DFT results

crystal  system  method  remark  band position (harmonic approximation) [cm⁻¹]
bare Ru(0001)  band of the skeletal bend at N bonded to two C and two Ru (mixed with the rock of CH3 bonded to N; symmetric Ru-N stretch of N bonded to two C and two Ru; the highest in wavenumber of 3 such; one mode per cell) at the reacting site before the step NMe2* + H* → HNMe2 (earlier: HNMe2 dissociates at a bond to H), 1.0 nm² cell  DFT (PBEsol)  such values missed their lab check in r2SCAN+rVV10  501